At the PBEsol level, Pt3Co3Re2MnV3 (space group P-1) (remark: doubtful: it relaxed to a cell whose proportions differ from the given one's by over 8%) shows a K_0 of 269 GPa.
At the HSE06 level, PdN2O6 (space group P21/c) shows a computed E_g^dir of 3.550 eV.